Calculated properties

Crystal; Case; Functional; Remark; Standard-state Gibbs free energy change (25 °C) [kJ/mol]
aqueous conversion of [Fe(C3H3O4)(H2O)5]⁺ (octahedral, quintet, ligand bound by 1 carboxyl O, protonated at carboxyl O) to [Fe(C3H3O4)(H2O)4]⁺ (octahedral, quintet, ligand bound by 2 carboxyl O, protonated at carboxyl O); "balanced by liquid water; ligand, in any protonation state: malonate"; ωB97M-V/SMD//B3LYP-D4 with 12 explicit outer waters and a learned potential's vibrations; "not checked against measurements; unsure by about 10 kJ/mol"; 8.0
the aqueous conversion of [Pt(C2H6NO)(OH)3(H2O)] (octahedral, singlet, ligand bound by 1 alcohol O and 1 amine N) to [Pt(C2H7NO)(OH)4] (octahedral, singlet, ligand bound by 1 alcohol OH and 1 amine N, protonated at coordinated alcohol O); "balanced by liquid water; ligand, in any protonation state: ethanolamine"; r²SCAN-D4/SMD//B3LYP-D4 with no outer waters; not checked against measurements; 11.0
aqueous conversion of [Ce(O2)(H2O)7]²⁺ (distorted tricapped trigonal prismatic, singlet, ligand bound by 2 O) to [Ce(O2)(H2O)6]²⁺ (dodecahedral, singlet, ligand bound by 2 O); "balanced by liquid water; ligand, in any protonation state: peroxide"; ωB97M-V/SMD//B3LYP-D4 with no outer waters; not checked against measurements; -4.0
the aqueous conversion of [Co(C2H4NO2)3]⁻ (octahedral, quartet, ligand bound by 3 amine N and 3 carboxyl O) to [Co(C2H4NO2)3]⁻ (square pyramidal, doublet, ligand bound by 3 amine N and 2 carboxyl O); ligand, in any protonation state: glycinate; PBE0-D3(BJ)/SMD//B3LYP-D4 with no outer waters; not checked against measurements; 72.1
aqueous conversion of [Ni(NH3)(H2O)5]³⁺ (octahedral, doublet) to [Ni(NH3)(H2O)5]³⁺ (octahedral, quartet); -; r²SCAN-D4/SMD//B3LYP-D4 with no outer waters; not checked against measurements; 70.2
aqueous conversion of [Hf(C6H5O)(OH)3(H2O)2] (distorted octahedral, singlet, ligand bound by 1 phenolic O) to [Hf(C6H5O)(OH)3(H2O)3] (pentagonal bipyramidal, singlet, ligand bound by 1 phenolic O); "balanced by liquid water; ligand, in any protonation state: phenolate"; r²SCAN-D4/SMD//B3LYP-D4 with no outer waters; not checked against measurements; 22.9
aqueous conversion of [CeF2(H2O)7]²⁺ (tricapped trigonal prismatic, singlet) to [CeF2(H2O)6]²⁺ (dodecahedral, singlet); balanced by liquid water; PBE0-D3(BJ)/SMD//B3LYP-D4 with no outer waters; not checked against measurements; -25.8
the aqueous conversion of [Hf(C2O4)2(OH)(H2O)2]⁻ (pentagonal bipyramidal, singlet, ligand bound by 4 carboxyl O) to [Hf(C2O4)2(OH)(H2O)]⁻ (octahedral, singlet, ligand bound by 4 carboxyl O); "balanced by liquid water; ligand, in any protonation state: oxalate"; ωB97M-V/SMD//B3LYP-D4 with no outer waters; not checked against measurements; 21.9
aqueous conversion of [Ce(HPO4)(H2PO4)(H2O)4] (distorted pentagonal bipyramidal, doublet, ligand bound by 3 phosphoryl O, protonated at phosphoryl O ×3) to [Ce(HPO4)(H2PO4)(H2O)6] (dodecahedral, doublet, ligand bound by 2 phosphoryl O, protonated at phosphoryl O ×3); "balanced by liquid water; ligand, in any protonation state: phosphate"; ωB97M-V/SMD//B3LYP-D4 with no outer waters; not checked against measurements; 17.1
aqueous conversion of [Ce(C3H2O4)2(H2O)4] (square antiprismatic, singlet, ligand bound by 4 carboxyl O) to [Ce(C3H2O4)2(H2O)5] (tricapped trigonal prismatic, singlet, ligand bound by 4 carboxyl O); "balanced by liquid water; ligand, in any protonation state: malonate"; PBE0-D3(BJ)/SMD//B3LYP-D4 with no outer waters; not checked against measurements; 21.0
aqueous conversion of [In(C5H8NO2)(H2O)4]²⁺ (octahedral, singlet, ligand bound by 1 amine N and 1 carboxyl O) to [In(C5H9NO2)(OH)(H2O)4]²⁺ (octahedral, singlet, ligand bound by 1 carboxyl O, protonated at amine N); "balanced by liquid water; ligand, in any protonation state: L-prolinate"; ωB97M-V/SMD//B3LYP-D4 with 12 explicit outer waters and a learned potential's vibrations; "not checked against measurements; unsure by about 10 kJ/mol"; 4.0
the aqueous conversion of [Pd(C3H2O4)2]²⁻ (square planar, singlet, ligand bound by 4 carboxyl O) to [Pd(C3H2O4)2(H2O)]²⁻ (square planar, singlet, ligand bound by 3 carboxyl O); "balanced by liquid water; ligand, in any protonation state: malonate"; PBE0-D3(BJ)/SMD//B3LYP-D4 with no outer waters; not checked against measurements; 31.3
aqueous conversion of [Bi(C2H5O7P2)(H2O)4] (roughly pentagonal bipyramidal, singlet, ligand bound by 1 alcohol O and 2 phosphoryl O, protonated at phosphoryl O ×2) to [Bi(C2H5O7P2)(H2O)5] (dodecahedral, singlet, ligand bound by 3 phosphoryl O, protonated at alcohol O and phosphoryl O); "balanced by liquid water; ligand, in any protonation state: 1-hydroxyethane-1,1-diphosphonate"; r²SCAN-D4/SMD//B3LYP-D4 with no outer waters; not checked against measurements; 5.3